{"compound": "hydroxylated α-Al₂O₃(0001) (15.3 bridging OH/nm²)", "system": "Cl atom (in Cl3MoO; bonded to Mo; accepting an H bond from O; one of 3 alike) of the adsorbed product of the step O-H* + MoOCl4 → O-MoOCl3* + HCl, coverage 0.73 × 10¹⁴ cm⁻²", "method": "PBEsol ΔSCF on r²SCAN+rVV10 geometries", "remark": "its lab check passed, but had no case like this; the product may have lower forms", "Cl 2p3/2 core ionization energy (relative to the vacuum level of the surface with no adsorbate, calibrated using one experimental peak) [eV]": 202.13}
{"compound": "a-SiO₂ with OH coverage of 4.1 nm⁻²", "system": "Cl atom (in BCl2; bonded to B; one of 2 alike) of the adsorbed product of the step O-H* + BCl3 → O-BCl2* + HCl, coverage 0.69 × 10¹⁴ cm⁻²", "method": "HSE06 ΔSCF on r²SCAN+rVV10 geometries", "remark": "its lab check passed, but had no case like this; one small patch, and a learned potential made the glass; the surface is metastable, as it has a lower form; the product may have lower forms", "Cl 2p3/2 core ionization energy (relative to the vacuum level of the surface with no adsorbate, calibrated using one experimental peak) [eV]": 206.15}
{"compound": "pristine Mo(110)", "system": "Cl atom (bonded to 3 Mo of the surface) of reacted AlMe2Cl (split into C2H6Al (on Mo) and Cl (on Mo)), coverage 0.89 × 10¹⁴ cm⁻²", "method": "r²SCAN ΔSCF on r²SCAN+rVV10 geometries", "remark": "its lab check passed, but had no case like this; other products may be lower", "Cl 2p3/2 core-electron binding energy (CEBE) from EF on a scale anchored to one measured line [eV]": 199.43}
{"compound": "pristine Ir(111)", "system": "Cl atom (in Cl3OW; bonded to W, and to Ir of the surface; Cl-W 2.48 Å, Cl-surface Ir 2.43 Å) of reacted WOCl4 (split into Cl3OW (on Ir) and Cl (on Ir)), coverage 0.98 × 10¹⁴ cm⁻²", "method": "PBEsol ΔSCF on r²SCAN+rVV10 geometries", "remark": "its lab check passed, but had no case like this; other products may be lower", "Cl 2p3/2 core-electron binding energy (CEBE) from EF on a scale anchored to one measured line [eV]": 198.54}
{"compound": "pristine (010) facet of Pnma NiSi (smallest lattice constant b)", "system": "Cl atom (bonded to Si, and to Ni of the surface; one of 2 alike) of intact adsorbed SiH2Cl2, coverage 0.89 × 10¹⁴ cm⁻²", "method": "PBEsol ΔSCF on r²SCAN+rVV10 geometries", "remark": "its lab check passed, but had no case like this; the thin slab distorts; the surface is metastable, as it has a lower form; at best metastable, as a reacted form is lower", "Cl 2p3/2 core-electron binding energy (CEBE) from EF on a scale anchored to one measured line [eV]": 198.61}
{"compound": "bare monoclinic HfO2(001)", "system": "Cl atom (bonded to Hf of the surface) of reacted MoO2Cl2 (split into ClMoO2 (on Hf and O) and Cl (on Hf)), coverage 0.95 per nm²", "method": "PBEsol ΔSCF on r²SCAN+rVV10 geometries", "remark": "its lab check passed, but had no case like this; the surface is metastable, as it has a lower form; other products may be lower", "Cl 2p3/2 core ionization energy (relative to the vacuum level of the surface with no adsorbate, calibrated using one experimental peak) [eV]": 203.62}
{"compound": "pristine am-InGaZnO₄ surface", "system": "Cl atom (bonded to Al) of intact adsorbed AlCl3, coverage 0.86 × 10¹⁴ cm⁻²", "method": "r²SCAN ΔSCF on r²SCAN+rVV10 geometries", "remark": "its lab check passed, but had no case like this; one small patch, and a learned potential made the glass", "Cl 2p3/2 core ionization energy (relative to the vacuum level of the surface with no adsorbate, calibrated using one experimental peak) [eV]": 204.30}
{"compound": "β-Si3N4(0001) with 6.0 NH2 and 6.0 NH per nm²", "system": "Cl atom (in ClHSi; bonded to Si; accepting 2 H bonds from N) of the adsorbed product of the step N-H* + N-SiHCl2* → (N)2SiHCl* + HCl (earlier: SiHCl3 binds at N-H and loses Cl as HCl), coverage 0.67 per nm²", "method": "PBEsol ΔSCF on r²SCAN+rVV10 geometries", "remark": "its lab check passed, but had no case like this; the product may have lower forms", "Cl 2p3/2 core ionization energy (relative to the vacuum level of the surface with no adsorbate, calibrated using one experimental peak) [eV]": 203.44}
{"compound": "Si(100)-(2×1), with one Cl on each dimer atom", "system": "surface Cl atom (bonded to Hf of the adsorbate; 2.1 Å above the adsorbate-free surface's top heavy atom) beside reacted HfF4 (turned into ClF4Hf (with Cl from the slab, on Si)), coverage 0.85 per nm²", "method": "r²SCAN ΔSCF on r²SCAN+rVV10 geometries", "remark": "its lab check passed, but had no case like this; other products may be lower", "Cl 2p3/2 core ionization energy (relative to the vacuum level of the surface with no adsorbate, calibrated using one experimental peak) [eV]": 204.15}
{"compound": "bare Ru(0001)", "system": "Cl atom (bonded to 3 Ru of the surface) of adsorbed atomic Cl, coverage 0.99 per nm²", "method": "r²SCAN ΔSCF on r²SCAN+rVV10 geometries", "Cl 2p3/2 core-electron binding energy (CEBE) from EF on a scale anchored to one measured line [eV]": 198.85}
{"compound": "clean NiAl(110) surface", "system": "Cl atom (bonded to Al and Ni of the surface) of reacted WCl6 (split into Cl4W (on Al and Ni) and 2 × Cl (on Al and Ni)), coverage 1.08 × 10¹⁴ cm⁻²", "method": "PBEsol ΔSCF on r²SCAN+rVV10 geometries", "remark": "its lab check passed, but had no case like this; other products may be lower", "Cl 2p3/2 core-electron binding energy (CEBE) from EF on a scale anchored to one measured line [eV]": 198.69}
{"compound": "bare W(110)", "system": "Cl atom (in Cl2Si; bonded to Si, and to W of the surface) of reacted Si2Cl6 (split into ClSi (on W), Cl2Si (on W) and 3 × Cl (on W)), coverage 0.88 per nm²", "method": "PBEsol ΔSCF on r²SCAN+rVV10 geometries", "remark": "its lab check passed, but had no case like this; other products may be lower", "Cl 2p3/2 core-electron binding energy (CEBE) from EF on a scale anchored to one measured line [eV]": 198.67}
{"compound": "bare RuAl(110)", "system": "Cl atom (bonded to Si, and to Ru of the surface; one of 2 alike) of intact adsorbed SiMeCl3, coverage 1.00 per nm²", "method": "r²SCAN ΔSCF on r²SCAN+rVV10 geometries", "remark": "its lab check passed, but had no case like this; at best metastable, as a reacted form is lower", "Cl 2p3/2 core-electron binding energy (CEBE) from EF on a scale anchored to one measured line [eV]": 200.53}
{"compound": "dimerized (100) surface of Si₀.₅Ge₀.₅ with (2×1) periodicity and one hydrogen atom adsorbed on each dimer atom", "system": "Cl atom (in Cl2Si; bonded to Si; one of 2 alike) of reacted SiCl2 (inserted into a surface Ge-Si bond), coverage 0.82 × 10¹⁴ cm⁻²", "method": "HSE06 ΔSCF on r²SCAN+rVV10 geometries", "remark": "its lab check passed, but had no case like this; one random arrangement of the alloy; other products may be lower", "Cl 2p3/2 core ionization energy (relative to the vacuum level of the surface with no adsorbate, calibrated using one experimental peak) [eV]": 204.06}